orthorhombic zirconium aluminum antimonide Zr12Al3Sb (space group Pmmm); DFT (r2SCAN); mean Bader charge (Zr) 0.49 e; mean Bader charge (Al) -1.39 e; mean Bader charge (Sb) -1.71 e
tetragonal Pt-Cu-Al compound Pt6CuAl (space group P4/mmm); DFT (r2SCAN); mean Bader charge (Pt) -0.45 e; mean Bader charge (Cu) 0.49 e; mean Bader charge (Al) 2.23 e
Na2MgRh2O6 (space group C2/m); DFT (r2SCAN); nearest neighbours (Rh–O) 2.00 Å; nearest neighbours (Mg–O) 2.06 Å; nearest neighbours (Na–O) 2.36 Å
V5Fe4P4 (space group I4/m); DFT (r2SCAN); shear modulus 102 GPa; Young's modulus 260 GPa; Poisson ratio 0.28; density 6.32 g/cm³; hydrostatic bulk modulus 193 GPa; universal anisotropy index 0.38
triclinic C7H11ClCuN2O (space group P-1); r2SCAN+rVV10; nearest neighbours (H–C) 1.08 Å; nearest neighbours (N–C) 1.34 Å; nearest neighbours (C–O) 1.41 Å; nearest neighbours (Cu–O) 1.91 Å; nearest neighbours (Cu–Cl) 2.21 Å
tetragonal titanium nickel aluminum antimonide Ti2Ni2AlSb (space group I-42d); r2SCAN shifted to the HSE06 gap; theoretical onset above band gap 0.18 eV; onset of direct absorption at 10 per μm 1.42 eV; direct absorption at 589 nm 67 per μm; efficiency of an ideal solar cell 0.5 μm thick by direct absorption 22.9 %
rhombohedral magnesium aluminum vanadium oxide Mg2AlVO6 (space group R3); DFT (r2SCAN); mean electron mass 6.60 electron masses
Sr2MnTaO6 (space group P21/c); r2SCAN+U shifted to the HSE06 gap; refractive index at long wavelengths 2.07; electronic permittivity 4.28; refractive index at 589 nm 2.13; birefringence at long wavelengths 0.125; birefringence at 589 nm 0.159; onset of direct absorption at 1 per μm 2.91 eV